Computed values

Q: What does r2SCAN give for MgB7 (space group Imma)?
A: The net spin moment is 0.0 μB/atom.

Q: What does r2SCAN+rVV10 give for BaTl2Sb (space group P4/mmm)?
A: The net spin moment is 0.0 μB/atom.

Q: What does r2SCANh give for CuMg15S16 (space group I4/mmm)?
A: The net spin moment is 0.0 μB/atom.

Q: What does revTPSS give for CaCo2As2 (space group I4/mmm) (remark: the magnetic order is undecided)?
A: The net spin moment is 0.3 μB/atom.

Q: What does r2SCAN give for TmPdGa (space group Pnma) (remark: 4f moments left out)?
A: The net spin moment is 0.0 μB/atom.

Q: What does PBEsol give for Zr6Cu7Zn16 (space group Fm-3m)?
A: The net spin moment is 0.0 μB/atom.

Q: What does r2SCAN give for TmCuSb2 (space group P4/nmm) (remark: 4f moments left out)?
A: The net spin moment is 0.0 μB/atom.

Task: estimate the r2SCAN+rVV10 result for Cs2HgCl2F2 (space group I4/mmm).
Answer: net spin moment 0.0 μB/atom

Q: What does r2SCAN give for Y6Ni2Pt (space group Immm)?
A: The net spin moment is 0.0 μB/atom.

Q: What does r2SCAN give for Sr3Sn5 (space group Cmcm)?
A: The net spin moment is 0.0 μB/atom.

Q: What does LDA give for ZrIrSi (space group Pnma)?
A: The net spin moment is 0.0 μB/atom.

Task: estimate the r2SCAN result for Mn7Ge (space group I4mm) (remark: the magnetic order is undecided).
Answer: net spin moment 0.0 μB/atom

Q: What does r2SCAN give for Ti5VC4 (space group C2/m)?
A: The net spin moment is 0.0 μB/atom.

Task: estimate the r2SCAN result for Al15RhTi8O40 (space group Cm).
Answer: net spin moment 0.0 μB/atom

Q: What does r2SCAN give for La6InSi2 (space group Immm) (remark: the magnetic order is undecided)?
A: The net spin moment is 0.1 μB/atom.

Task: estimate the B3LYP result for Y8TaV7O32 (space group I-4).
Answer: net spin moment 0.0 μB/atom